| formula | symmetry | case | functional | remark | result |
|---|---|---|---|---|---|
| β-Ga2O3 | C2/m | F on O's site next to Zn on Ga's site, in its lowest form at each charge | r²SCAN | not checked against measurements | Ω$_{rel}$ at q = 0 2.8 Å3; strain derivative of the formation energy in charge state 0 under tensile biaxial strain in the (001) plane -45 meV/%; ∂E$_{form}$/∂ε for [100] uniaxial loading with free lateral relaxation, tensile strain positive, charge 0 -1 meV/% |
| aluminum nitride | #216 | Al-site Ga at the (111) ISF, charge 0 | r²SCAN (VASP) | - | relaxation volume at a bulk-like site far from the fault plane 2.1 Å3 |
| c-silicon | - | substitutional aluminum next to substitutional platinum, in its lowest form at each charge | r²SCAN | - | Ω$_{rel}$ at q = 0 3.3 Å3; (dE_f/dε_∥)_min over orientations, (001) biaxial strain, tension positive, q = 0 -63 meV/%; maximum dE_f/dε over defect orientations for biaxial tensile strain in the (001) plane, charge state 0 -6 meV/%; lowest slope of formation energy vs. tensile strain among defect orientations, uniaxial stress along [110], charge 0 -82 meV/%; dE_f/dε for uniaxial stress ∥ [110] (ε > 0 in tension, q = 0, max. over orientations) 22 meV/% |
| baddeleyite (zirconia) | - | magnesium-on-zirconium substitution next to a tantalum-on-zirconium substitution, in its lowest form at each charge | HSE06 | not checked against measurements | trace of the relaxation volume tensor for q = -2, E$_{F}$ at the VBM -2.1 Å3; relaxation volume at charge -2, Fermi level at the bottom of the conduction band -0.9 Å3 |